We ran r²SCAN on PdCeAs (#194) and found that its states at the Fermi level is 0.14 per eV per atom. We ran r²SCAN on OsCa₂NaO₆ (#14) and found that its states at the Fermi level is 0.16 per eV per atom. When BaAu2BiP (P21/m) is calculated with r2SCAN+rVV10, the states at the Fermi level is 0.18 per eV per atom. We ran r²SCAN on Sn₂NiY₆ (#189) and found that its states at the Fermi level is 0.62 per eV per atom. We ran r²SCAN on RbMgC₂O₆ (#15) and found that its states at the Fermi level is 0.13 per eV per atom. When Al₃Pd₄La₂ (#64) is calculated with r²SCAN, the states at the Fermi level is 0.63 per eV per atom. When BaMgGe (P4/nmm) is calculated with r²SCAN, the states at the Fermi level is 0.076 per eV per atom. When AlAg₅Y₆ (#65) is calculated with r²SCAN, the states at the Fermi level is 0.59 per eV per atom. We ran r²SCAN on Al₃AuCa (#107) and found that its states at the Fermi level is 0.35 per eV per atom. We ran r²SCAN on PdTi₄C₂ (#63) and found that its states at the Fermi level is 0.51 per eV per atom. We ran r2SCAN+rVV10 on La₃SbPO (#11) and found that its states at the Fermi level is 0.42 per eV per atom. When BaSr3Ni (Pm-3m) is calculated with r²SCAN, the states at the Fermi level is 0.69 per eV per atom.